Computed values

K2SiP2 [Ibam] was studied in r²SCAN, where its optical dielectric constant calculated with r2SCAN equals 5.04.

Within r²SCAN, TiRb2O3 [Cmcm] is found to have an optical dielectric constant calculated with r2SCAN of 2.77.

Within r²SCAN, Sr3CaNb2O9 [P-3c1] is found to have an optical dielectric constant calculated with r2SCAN of 4.18.

SmRbSe2 [R-3m] was studied in r²SCAN, where its optical dielectric constant calculated with r2SCAN equals 5.03.

Li2CN2 [I4/mmm] was studied in r²SCAN, where its optical dielectric constant calculated with r2SCAN equals 2.63.

Within r²SCAN, Ba2GeS3F2 [Pnma] is found to have an optical dielectric constant calculated with r2SCAN of 3.97.

ordered CsBr0.5Cl2.5 [P2/m] was studied in r²SCAN, where its optical dielectric constant calculated with r2SCAN equals 3.31.

BiSbSeS2 [R3m] was studied in r²SCAN, where its optical dielectric constant calculated with r2SCAN equals 14.88.